Calculated properties

LiBiO2(OH)2 (space group C2/m) by r²SCAN+D4 → net spin moment 0.00 μ_B/atom
Cs2La3Ga5Si4 (space group C2/m) by r²SCAN+rVV10 → mean atomic volume 32.2 Å3/atom
Rh3In3Sn (space group P21/m) by r2SCAN → G-modulus 59 GPa, elastic modulus 155 GPa
iron(III) antimonate (space group P2/c) by HSE06 → theoretical minimum direct energy gap 3.76 eV, volumetric mass density 6.16 g/cc, E_hull (compound itself excluded from the hull) 15 meV/atom [expt.: FeSbO4 (rutile, P42/mnm): density = 6 g/cm³ (powder)]
Cu5C3N (space group P3m1) by r²SCAN+rVV10 → formation energy per atom 0.26 eV atom⁻¹
Ba2CuGaS4 (space group I-4), (100) surface by r2SCAN → VBM depth below vacuum 4.60 eV
(210) PaVO5 surface (space group Pma2) by r2SCAN → VBM depth below vacuum 7.23 eV
BaPtO3 (space group Pnma) by r2SCAN → volumetric mass density 8.16 g/cc, E_hull (compound itself excluded from the hull) -74 meV/atom, atomization energy per atom 4.99 eV atom⁻¹